Computed values

[DFT (r2SCAN)] near-interfacial V_O in an amorphous Al2O3/InGaZnO4 bilayer, both layers amorphous, mixed Ga/Zn coordination (3 Ga, 1 Zn), 3.9 Å inside a-InGaZnO4 from interface 2, E_F at the top of the a-InGaZnO4 valence band, μ set by molecular O2 (remark: one site in one model; not checked against measurements): defect formation energy E_f for q = 0 = 4.17 eV
[r2SCAN with semicore states] low-density amorphous InGaZnO4 (4.75 g/cm³), Ga atom (bonded to 4 O at 1.83 to 1.88 Å) (the lower in coupling of 2 such), quenched structure 3, no defects (remark: such values missed their lab check; a learned potential made the glass): C_Q (e²qQ/h) of ⁷¹Ga = -10.7 MHz
[r2SCAN ΔSCF on r2SCAN+rVV10 geometries] β-Si3N4 (0001) with surface densities of 6.0 nm⁻² for NH2 and 6.0 nm⁻² for NH, C atom (in C9H24HfN3; bonded to 3 H and N; C-N 1.46 Å; one of 2 alike) of the adsorbed product of the step N-H* + Hf(NEtMe)4 → N-Hf(NEtMe)3* + HNEtMe, adsorbate coverage of 0.67 per nm² (remark: its lab check passed, but had no case like this; the product may have lower forms): C 1s binding energy (referenced to the vacuum level of the adsorbate-free surface, calibrated to one measured line) = 289.16 eV
[HSE06-D3(BJ)//r2SCAN+rVV10 with a CCSD(T) cluster correction] Si(111), with one H on each top Si atom, etch step (*Si)GeBr3 + H(g) → *Si• + GeHBr3(g) (H• breaking the last Ge-Si back bond, from the Ge side), 1.15 nm² cell (remark: not checked against measurements; its electronic state is in doubt): reaction energy to the adsorbed products, referenced to the separated reactants, excluding desorption = -0.81 eV, energy change on desorption of the gaseous product = 0.51 eV
[scalar-relativistic CCSD(T)] isolated system of one neutral titanium atom and one neutral bromine atom, head-on approach along the lowest potential curve found, at the stated c.m. energy (remark: not checked against measurements): distance of closest approach r_0 at E = 1000 eV = 0.546 Å
[r2SCAN+rVV10//rev-vdW-DF2] I(ads) as an atomic adsorbate on Al-terminated Al3Ta(110) (remark: the same calculation in rev-vdW-DF2 missed its lab check): adsorbate binding energy (negative = attractive) = -2.91 eV, E_form using HI gas and H2 gas as references = -1.82 eV
[rev-vdW-DF2] dissociation of adsorbed Al(N(CH3)2)Br2 into adsorbed Al(N(CH3)2)Br and Br on Al/Sc-terminated Al3Sc(111) (remark: this method missed its lab check): barrier height from the adsorbed reactant to the transition state = 0.06 eV, transition-state energy relative to the gas-phase reactant = -2.02 eV
[B2GP-PLYP-D3(BJ)//ωB97X-D3(BJ)] cleavage of the GeCl3–Br bond in gas-phase GeCl3Br (remark: not checked against measurements): ΔE_diss(0 K) = 3.19 eV
[r2SCAN+rVV10//rev-vdW-DF2] conversion of adsorbed Co(tmeda)Cl2 and adsorbed AlH2 to adsorbed Co(tmeda)Cl and adsorbed AlH2Cl on the Al/Co termination of CoAl(110), tmeda: tetramethylethylenediamine (remark: this method puts whole depositions too far uphill; the energy of spin polarization is rev-vdW-DF2's; the slab's lower magnetic state isn't used): Δ_rE for separately adsorbed species = -1.67 eV
[hybrid DFT (HSE06)] an adatom of S on free-standing monolayer GeS (puckered) (remark: a charge is only barely stable): q at E_F = E_VBM + E_g/2 = 0.00 e, highest thermodynamically stable charge state = 1 e, most negative thermodynamically stable charge = -1 e
[r2SCAN + SOC + Boltzmann transport with a constant mean free path] TiAs2 (space group Pnnm, No. 58), r2SCAN-optimized geometry with lattice parameters c < a < b (remark: the same calculation in r2SCAN missed its lab check; so anisotropic that a polycrystal's value can lie far from the mean): low-field ordinary Hall constant at 295 K for a field applied along the a direction (positive if hole-like) = -5.75 ×10⁻¹⁰ m³/C, low-field Hall coefficient R_0 for H ∥ b at T = 295 K = -2.56 ×10⁻¹⁰ m³/C, initial slope dρ_H/dB of the ordinary Hall resistivity at 295 K for B ∥ c (negative if electron-like) = -43.5 ×10⁻¹⁰ m³/C, direction-averaged ordinary low-field Hall coefficient R_H at 295 K (negative for electrons) = -17.3 ×10⁻¹⁰ m³/C
[ωB97M-V//ωB97X-D3(BJ)] the gas-phase ion-pair formation e⁻ + CoO(OH)2 → CoO(OH)⁺ + OH⁻ + e⁻ (remark: not checked against measurements; unsure, as CCSD(T) disagrees; a ground state's spin is unsure; spin-contaminated): thermodynamic threshold (T = 0 K) = 10.80 eV
[harmonic transition-state theory on RPBE//rev-vdW-DF2] Mo(NH3)(CO)2* dissociation to Mo(NH3)(CO)* + CO* on β-Mo2N(001) (Mo/N termination) (remark: no saddle, as the path falls straight to the products): log10 of the reverse rate constant in s⁻¹ at 300 °C, per site at unit coverages = 9.0
[optB88-vdW//rev-vdW-DF2] CN adsorbed on Ir(111) (remark: the same calculation in rev-vdW-DF2 missed its lab check): formation energy referenced to gas-phase CH4, NH3 and H2 = 2.34 eV
[ωB97M-V//ωB97X-D3(BJ)] gaseous Rh(MeCp)(C4H6), name: (butadiene)(methylcyclopentadienyl)rhodium (remark: the ion is at best metastable): Rh 4d character of the added electron's orbital after structural rearrangement of the anion = 55 %, C 2p character of the added electron's orbital after structural rearrangement of the anion = 34 %, Rh 5s character of the added electron's orbital after structural rearrangement of the anion = 6 %, excess-electron orbital RMS radius, rearranged anion = 1.8 Å
[r2SCAN-D4//PBE0-D3(BJ)] gas-phase reaction ZrCl3(acac) → ZrCl2(acac) + Cl, acac: acetylacetonato (remark: not checked against measurements): BDE at 298 K = 397.6 kJ/mol